Calculated properties

formula & case & theory & remark & infrared intensity (per cell, field normal to the surface) [km/mol] \\
\hline
a-SiO$_{2}$ terminated by OH at an areal density of 4.1 nm⁻² & band of the bend of OH bonded to Si (mixed with the rock of CH3 bonded to C; rock of CH2 bonded to C and N; the higher in wavenumber of 2 such; 2 modes per cell) at the reacting site after the step O-H* + SiMe3(NEt2) → O-SiMe2(NEt2)* + CH4, 1.5 nm² supercell & rev-vdW-DF2 & not checked against measurements; one small patch, and a learned potential made the glass; the product may have lower forms & 31 \\
otherwise H-covered Si(110) & band of the bend of SiH bonded to three Si (8 modes per cell) beside the reacting site before the step GaCl3(g) → GaCl2* + Cl* (at two bonded surface atoms (bare Si and bare Si)), 1.3 nm² cell & PBEsol & not checked against measurements & 3.2 \\
(110) face of zinc-blende ZnS covered with one H$_{2}$S per outermost zinc atom, with one in three molecules dissociated into SH and H & band of the symmetric S-H stretch of hydrogen-bonded SH2 bonded to Zn (one mode per cell) at the reacting site after the step S-H* + MoO2Cl2 → S-MoO2Cl* + HCl, 1.2 nm² supercell & PBEsol & not checked against measurements; the product may have lower forms & 13 \\
NH$_{2}$/NH-terminated amorphous Si$_{3}$N$_{4}$ (4.3 NH$_{2}$/nm², 4.3 NH/nm²) & band of the umbrella of CH3 bonded to Si (3 modes per cell) at the reacting site after the step N-H* + SiMe3(NMe2) → N-SiMe3* + HNMe2, 1.2 nm² supercell & PBEsol & not checked against measurements; one small patch, and a learned potential made the glass; the product may have lower forms & 18 \\
hydroxylated (0001) surface of α-Al$_{2}$O$_{3}$ at a bridging OH coverage of 15.3 nm⁻² & band of the skeletal bend at CH bonded to two C (mixed with the C-C stretch of CH bonded to two C; bend of CH bonded to two C; the highest in wavenumber of 4 such; one mode per cell) at the reacting site after the step O-H* + SiPh(OMe)3 → O-SiPh(OMe)2* + MeOH, 1.4 nm² supercell & PBEsol & not checked against measurements; the product may have lower forms & 0.2 \\
a-InGaZnO$_{4}$ terminated by OH at an areal density of 6.9 nm⁻² & band of the O-H stretch of hydrogen-bonded OH bonded to Ga and In (the higher in wavenumber of 2 such; one mode per cell) at the reacting site before the step O-SiH2(NEt2)* + H2O → O-SiH2(OH)* + HNEt2 (earlier: SiH2(NEt2)2 binds at O-H and loses NEt2 as HNEt2), 1.2 nm² supercell & PBEsol & not checked against measurements; one small patch, and a learned potential made the glass & 11 \\